Simulation summary

Within LAK on r2SCAN geometries, an O atom (neighbours Zn at 1.95 Å (which has 4 O), Ga at 1.95 Å (5 O), In at 2.15 Å (5 O), Zn at 2.22 Å (4 O); 2.44 Å from the defect) at interstitial H (charge 0; as H on metal; nearest metals Zn at 1.6 Å, In at 2.0 Å, Zn at 2.5 Å, Zn at 2.7 Å and Ga at 3.0 Å) in amorphous InGaZnO4 (remark: a learned potential made the glass; the structure isn't a minimum in HSE06; this form is never the stable one in HSE06) is found to have a ¹⁷O Fermi contact term of -34.7 MHz, a smallest-magnitude principal value of the ¹⁷O hyperfine tensor of -18.0 MHz, a principal value of A(¹⁷O) with the second-largest magnitude of -18.3 MHz and a ¹⁷O hyperfine principal value (largest in magnitude) of -67.7 MHz.